DFT results

According to HSE06 (Psi4), the insertion of AlCl into H3Si-NHSiH3 has a BE of the complex of 14.15 kJ/mol, a barrier to insertion of 60.62 kJ/mol and an E(products) − E(reactants) of -121.91 kJ/mol. According to CCSD(T) at the basis limit, H₃Si–NH₂ bond insertion by BF has a BE of the complex of 1.95 kJ/mol, a barrier to insertion of 29.37 kJ/mol and an E(products) − E(reactants) of -253.77 kJ/mol. At the OrbMol (a learned potential, on PBE0 structures) level, H₃Si–NH₂ bond insertion by SiH(SiH₃) shows a BE of the complex of 102.15 kJ/mol, a barrier to insertion of -53.21 kJ/mol and an E(products) − E(reactants) of -209.69 kJ/mol. According to HSE06 (PySCF), the insertion of GeHF into H3Si-NH2 has a BE of the complex of 68.12 kJ/mol, a barrier to insertion of 34.46 kJ/mol and an E(products) − E(reactants) of -83.18 kJ/mol. According to CCSD(T) at the basis limit, H₃Ge–SH bond insertion by AlI has a BE of the complex of 26.12 kJ/mol, a barrier to insertion of 62.02 kJ/mol and an E(products) − E(reactants) of -165.70 kJ/mol. At the ωB97M-V (Psi4) level, the insertion of SiCl(NH₂) into the H₃Si–I bond shows a BE of the complex of 13.05 kJ/mol, a barrier to insertion of 55.26 kJ/mol and an E(products) − E(reactants) of -113.56 kJ/mol. At the r2SCAN (PySCF) level, the insertion of AlH into FH2Si-PH2 shows a BE of the complex of 68.87 kJ/mol, a barrier to insertion of -21.41 kJ/mol and an E(products) − E(reactants) of -150.92 kJ/mol. At the CCSD(T) (PySCF, jul-cc-pV(D+d)Z) level, the insertion of SiCl₂ into the ClH₂Si–Cl bond shows a BE of the complex of 12.63 kJ/mol, a barrier to insertion of 62.20 kJ/mol and an E(products) − E(reactants) of -119.96 kJ/mol.